| Crystal | System | Method | Remark | Spin magnetic moment within the atom-centered spheres of the AlF3 at 159.21 fs into the trajectory [μ_B] | Spin magnetic moment within the atom-centered spheres of the AlF3 at 201.02 fs into the trajectory [μ_B] | Spin magnetic moment within the atom-centered spheres of the AlF3 at 248.85 fs into the trajectory [μ_B] |
|---|---|---|---|---|---|---|
| fluorinated alpha-Al2O3 (1-102) bearing 8.2 on-top F/nm² and 8.2 bridge-bonded F/nm² | recoil ejection of AlF3 from the surface, outward-normal kick to the whole AlF3 group incl. shared ligands, 3 Al-O and 4 F-Al bonds to the surface, Al 1.57 Å below the highest atom, 1.22 nm² cell, 0 K, one trajectory, 9.952 eV recoil | r2SCAN molecular dynamics | may be off, as the trajectory didn't conserve energy well | 0.00 | 0.00 | 0.00 |